Calculated properties

Calculations on Mg7S5Se2 in R-3m with MACE-MPA-0 (machine-learned potential) yield a V/N of 19 A^3/atom.
Calculations on RbKNaSb in P-6m2 with GGA-PBEsol (remark: without LO-TO splitting) yield a highest Γ-point phonon frequency of 147 cm-1.
With GGA-PBEsol, we obtain for Na2LiFeH6 in Fm-3m an E_form of -0.2 eV atom⁻¹.
With GGA-PBEsol, we obtain for Mo3TaC2N2 in R-3m an E_form of -0.3 eV atom⁻¹.
Calculations on YVNi4 in F-43m with PBEsol+DMFT (remark: not the ground state) yield a largest screened d-shell local moment in the paramagnetic phase of 2.786 μ_B and an instantaneous d-shell moment (maximum over sites) of 3.095 μ_B.
Experimentally, unstrained GaPO4 (quartz type, P3121) has a refractive index of 1.603 (at 589 nm). With G0W0+BSE, we obtain for CrVO4-type GaPO4 (on the lattice of AlPO4) an index of refraction at 589 nm (excitons included) of 1.783.
Calculations on Ca4Pd3Zn in Pmm2 (on the lattice of Ca4Cu3Zn) with r2SCAN meta-GGA yield an average distance from each atom to its closest neighbor of 2.817 Å and a mean distance d_avg of the 2 nearest atoms from the Pd site of 2.648 Å.
With r2SCAN meta-GGA, we obtain for PdGeS in Pca2_1 (-0.75% biaxial strain in the (010) plane) an optical transition energy (median) of 2.452 eV, a strain energy Es of 1.754 meV atom⁻¹ and a direction-averaged in-plane stress σip (positive for tension) of -2.087 GPa.